DFT results

a-InGaZnO4, O atom (neighbours Zn at 1.95 Å (which has 5 O), In at 2.07 Å (5 O), In at 2.08 Å (6 O)), defect-free, quenched sample 7, 1 eV broadening, energy scale calibrated to ZnO's measured peak by LAK with a full core hole on r2SCAN geometries (remark: such values missed their lab check; a learned potential made the glass) => peak energy of the O K-edge absorption (5th of 5 peaks) 546.9 eV
rocksalt-structured ZnO with substitutional Ca at a cation fraction of 25%, stress-free, one quasi-random Zn36Ca12O48 cell by r2SCAN (remark: not checked against measurements) => lattice constant a 4.406 Å
amorphous SiO2 with 4.1 OH per nm², band of the wag of CH2 bonded to two C (one mode per cell) at the reacting site after the step O-H* + Si(nPr)Cl3 → O-Si(nPr)Cl2* + HCl, 1.5 nm² cell by rev-vdW-DF2 (remark: not checked against measurements; one small patch, and a learned potential made the glass; the product may have lower forms) => infrared intensity (per cell, field normal to the surface) 0.8 km/mol
gas-phase dissociation SiMe2(NiPr2)⁻ → SiMe(NiPr2)⁻ + CH3 by ωB97M-V//ωB97X-D3(BJ) (remark: not checked against measurements) => dissociation energy at 0 K 3.22 eV
wurtzite AlN with Zn on 16.7% of the cation sites and Hf on 16.7% of the cation sites, (0001) film at +3% biaxial strain, one quasi-random Al32Zn8Hf8N48 cell by r2SCAN (remark: not checked against measurements) => static permittivity perpendicular to c (at fixed strain) 10.18, static permittivity along c (at fixed strain) 14.79
HfN (Fm-3m), Zn diffusing by the vacancy mechanism, on Hf's site, paired with a vacancy of Hf by optB86b-vdW on r2SCAN geometries (remark: not checked against measurements; activation energies built on it missed their lab check) => migration barrier (in all three dimensions) 3.84 eV, top of the highest hop in which the guest moves (above the lowest guest-vacancy pair) 0.59 eV
Cl-covered Si(100)-p(2×1) with all dimers doubly occupied (one Cl per dimer Si), C atom (in C4H10AlO; bonded to 3 H and Al) of reacted AlMe2(OiPr) (split into C4H10AlClO (with Cl from the slab, with no bond to the surface) and CH3 (on Si)), coverage 0.85 per nm² by HSE06 ΔSCF on r2SCAN+rVV10 geometries (remark: not checked against measurements; other products may be lower) => core-level C 1s binding-energy shift (relative to C bonded to 3 H and Al in gaseous AlMe2(OiPr)) -0.52 eV
an O vacancy near the interface of amorphous SiO2 on amorphous InGaZnO4 (model 2), 3.2 Å into the amorphous InGaZnO4 from interface 1, at a site bonded to 2 Ga + 1 Zn by r2SCAN (remark: one site in one model; a nearby site is lower; a lower state of another sort isn't counted; not converged with the cell's size; a lower structure may be missing; the same calculation in HSE06 missed its lab check) => effective correlation energy U (charge +1) -0.49 eV
clean monoclinic HfO2(001), ordered monolayer of the carboxylic acid C12H24O2 (R-COOH → RCOO* + H*, R = undecyl, H* on a surface anion), 2.53 molecules per nm², 2 per cell by rev-vdW-DF2 (remark: includes a rearrangement of the surface) => number of gauche bonds in the tails 0 per cell, mean number of bonds to the surface 2 per molecule, mean bond length from the molecule's O to the surface's Hf 2.18 Å
Ge (Fd-3m) with Sn on 1.56% of the Ge sites (6.8×10²⁰ cm⁻³), periodic array of neutral dopants, at the undoped r2SCAN lattice, no spin-orbit coupling, conduction band edge taken at L by TASK on r2SCAN geometries (remark: not checked against measurements) => dopant scattering potential for electrons (rms matrix element times cell volume, between states 0.96 Å⁻¹ apart and 0.02 eV from the band edge) 63 eV Å³
product complex of the gas-phase ligand exchange Pt(acac)2 + AlH(CH3)2 → PtH(acac) + Al(acac)(CH3)2, singlet; acac: acetylacetonate by ωB97X-D3(BJ) => Al-O distance (bond that the reaction forms) 1.85 Å, Al-O Mayer bond order (bond that the reaction forms) 1.29
gas-phase dissociative ionization e⁻ + InMe(CF3) → In(CF3)⁺ + CH3 + 2 e⁻ by CCSD(T)//ωB97X-D3(BJ) (remark: not checked against measurements) => thermochemical threshold energy at 0 K 9.00 eV
atomic F adsorbed on Al/Co-terminated CoAl(110) by rev-vdW-DF2 => shortest bond from adsorbate F to surface Al 1.79 Å, shortest bond from adsorbate F to surface Co 2.11 Å
freestanding (111)-oriented Hf0.5Zr0.5O2 thin film 5 cation layers thick, cut from the ferroelectric orthorhombic Pca2_1 phase, polar axis c, Hf and Zr in alternate planes, at +3% biaxial strain, bare by r2SCAN on r2SCAN+rVV10 geometries (remark: not checked against measurements; includes the effect of the field from its faces' net charge) => excess energy per surface area (mean of both faces, relative to the equally strained crystal) 1.444 J/m², energy relative to the bulk monoclinic (P21/c) phase without strain 538.6 meV per cation
an isolated pair of neutral S and Ir atoms, lowest electronic state found, head-on collision, by centre-of-mass energy by scalar-relativistic CCSD(T) (remark: not checked against measurements; lacks spin-orbit coupling, which matters here) => distance of closest approach (at 1 eV) 1.612 Å, distance of closest approach (at 3 eV) 1.559 Å, distance of closest approach (at 10 eV) 1.444 Å, distance of closest approach (at 30 eV) 1.276 Å, distance of closest approach (at 100 eV) 1.046 Å
ZrCo6Ge6 (P6/mmm), r2SCAN structure by r2SCAN => product ρλ of resistivity and mean free path (constant mean free path, along a) 31.5 ×10⁻¹⁶ Ω m², product ρλ of resistivity and mean free path (constant mean free path, along c) 7.59 ×10⁻¹⁶ Ω m², product ρλ of resistivity and mean free path (constant mean free path, from the conductivity's mean over directions) 15.4 ×10⁻¹⁶ Ω m²
scission of the Si-N bond of Si(NH2)2F-NHSiH3 (a Si3N4 model cluster) by OH⁻ in aqueous solution, 1 further explicit water, etchant at 1 mol/L, associative path by LC-ωPBE-D3(BJ)/SMD//B3LYP-D4 (remark: this method missed its lab check; with so few waters the separated reactants lie too high, so the etchant seems too reactive) => Gibbs energy of the reactant complex relative to the separated reactants (25 °C) 22.1 kJ/mol, Gibbs energy of the first transition state relative to the separated reactants (Si-O forms, 25 °C) 45.1 kJ/mol, Gibbs energy of the first intermediate relative to the separated reactants (adduct, 25 °C) -20.4 kJ/mol, Gibbs energy of the second intermediate relative to the separated reactants (adduct, 25 °C) 20.0 kJ/mol, Gibbs energy of the product complex relative to the separated reactants (25 °C) -31.9 kJ/mol
2×1-reconstructed (100) face of germanium with one hydrogen atom chemisorbed on every dimer atom, band of the symmetric N-C stretch of CH3 bonded to N (mixed with the rock of CH3 bonded to N; one mode per cell) at the reacting site after the step Ge-H* + SiMe3(NMe2) → Ge-NMe2* + SiHMe3, 1.3 nm² cell by PBEsol (remark: the product may have lower forms) => mean length of the stretching bonds 1.448 Å
elementary step SiICH2CHCH2* + * → CH2CHCH2* + SiI* on Si-terminated CoSi2(111) by optB88-vdW//rev-vdW-DF2 (remark: the same calculation in rev-vdW-DF2 missed its lab check) => activation barrier from the adsorbed reactant 1.20 eV
reaction RhCp(CO)2(g) + 15/2 H2(g) → Rh(s) + 2 CO(g) + 5 CH4(g) by rev-vdW-DF2 (remark: this method missed its lab check, putting depositions too far uphill) => electronic reaction energy -4.65 eV, reaction free energy with each gas at 1 bar (200 °C) -3.10 eV, reaction free energy with each gas at 1 bar (300 °C) -2.99 eV, reaction free energy with each gas at 1 bar (400 °C) -2.86 eV
a-In2O3, O atom (bonded to 4 In; 3.58 Å from the defect) at interstitial H (charge -1; as a hydroxyl; nearest metals In at 2.6 Å, In at 2.7 Å, In at 2.7 Å, In at 2.8 Å and In at 2.9 Å) by HSE06 on r2SCAN geometries (remark: such values missed their lab check; a learned potential made the glass; it may ionize in a larger cell; metals trap two of the electrons, and in HSE06 such forms are almost never as stable as charge +1) => quadrupole coupling C_Q of ¹⁷O -2.51 MHz
Hf0.5Zr0.5O2 (polar orthorhombic, Pca2_1) co-doped with Al on 12.5% and Ce on 6.25% of cation sites, with charge-compensating vacancies on 3.12% of the O sublattice, stress-free, one quasi-random Hf13Zr13Al4Ce2O62 cell by HSE06 on r2SCAN+rVV10 geometries (remark: not checked against measurements) => computed band gap (counting any defect levels) 3.4 eV
Sc2RuIn (P4/mmm), r2SCAN structure by PBEsol => mean Fermi velocity 6.34 ×10⁵ m/s
adsorbate-free Si0.75Ge0.25(001)-(2×1), reaction AsH3(g) → AsH2* + H* (dissociative adsorption) at the two atoms of one dimer (bare Si and bare Si), 2.41 nm² cell by transition-state theory on r2SCAN+rVV10 (remark: this method missed its lab check on barriers; one random arrangement of the alloy) => log10 of the rate constant of crossing the barrier in s⁻¹ (from the adsorbed state, 1000 °C) 10.4
amorphous Ta2O5 surface bearing 4.7 OH groups per nm², Mo(C6H6)2 adsorbed, 1.27 nm² cell by rev-vdW-DF2//r2SCAN+rVV10 (remark: not checked against measurements; a structure isn't fully relaxed; one patch of a glass that a learned potential made; the slab has a lower form) => molecular adsorption energy (negative if bound) -0.99 eV
[IrCl5(H2O)]⁻(aq), octahedral, doublet by B3LYP-D4/C-PCM with no outer waters => shortest bond length from Ir to Cl 2.338 Å, longest bond length from Ir to Cl 2.347 Å, bond length from Ir to water 2.146 Å
NP-LaPdSn, r2SCAN structure, axes b < a < c by r2SCAN + spin-orbit coupling + Boltzmann transport with a constant mean free path (remark: not checked against measurements) => transverse orbital magnetoresistance Δρ/ρ (averaged over three axes, with field times mean free path at 100 T nm) 3.8 %, transverse orbital magnetoresistance Δρ/ρ (averaged over three axes, with field times mean free path at 1000 T nm) 82 %, longitudinal orbital magnetoresistance Δρ/ρ (averaged over three axes, with field times mean free path at 100 T nm) 1.2 %, longitudinal orbital magnetoresistance Δρ/ρ (averaged over three axes, with field times mean free path at 1000 T nm) 17 %
hafnon (HfSiO4), substitutional F impurity at the O site, charge +1 by r2SCAN (remark: such values missed their lab check) => initial-state O 1s binding-energy shift from the perfect crystal (one atom 2.4 Å from the defect's centre) 0.75 eV, initial-state O 1s binding-energy shift from the perfect crystal (one atom 2.5 Å from the defect's centre) 0.44 eV, initial-state O 1s binding-energy shift from the perfect crystal (mean over 2 atoms 2.7 Å from the defect's centre, the lower in value of 2 sorts there) 0.37 eV, initial-state O 1s binding-energy shift from the perfect crystal (mean over 2 atoms 2.7 Å from the defect's centre, the higher in value of 2 sorts there) 0.57 eV, initial-state O 1s binding-energy shift from the perfect crystal (mean over 2 atoms 2.9 Å from the defect's centre) 0.38 eV, initial-state O 1s binding-energy shift from the perfect crystal (mean over 2 atoms 3.1 Å from the defect's centre) 0.33 eV
an isolated pair of neutral Ca and W atoms, lowest electronic state found, relative to the separate atoms by scalar-relativistic LDA (remark: not checked against measurements) => interaction energy (0.7 Å apart) 615.4 eV, interaction energy (0.8 Å apart) 364.4 eV, interaction energy (0.9 Å apart) 220.7 eV
H-transfer step HCOOH(ad) + hfac(ad) → HCOO(ad) + hfacH(ad) on the (111) facet of Cu, Hhfac: hexafluoroacetylacetone (enol), hfac: hexafluoroacetylacetonate by r2SCAN+rVV10//rev-vdW-DF2 (remark: the same calculation in rev-vdW-DF2 missed its lab check; the top lies below the separated reactants or products) => activation barrier from the separately adsorbed reactants -0.21 eV
gaseous AsN, name: arsenic mononitride by binary-encounter-Bethe (BEB) theory on Hartree-Fock orbitals with an ωB97M-V threshold (remark: not checked against measurements) => electron-impact ionization rate coefficient (Maxwellian electrons, kT = 2 eV) 1.3e-16 m³/s, electron-impact ionization rate coefficient (Maxwellian electrons, kT = 3 eV) 1.2e-15 m³/s, electron-impact ionization rate coefficient (Maxwellian electrons, kT = 5 eV) 8e-15 m³/s, electron-impact ionization rate coefficient (Maxwellian electrons, kT = 10 eV) 4e-14 m³/s
the reactant complex of the gas-phase protolysis Ru(EtCp)2 + HCOOH → Ru(EtCp)(HCOO) + EtCpH, singlet; EtCpH: 1-ethylcyclopentadiene by PBE0-D3(BJ)//ωB97X-D3(BJ) (remark: not checked against measurements) => enthalpy at 298 K relative to the separated reactants -32.0 kJ/mol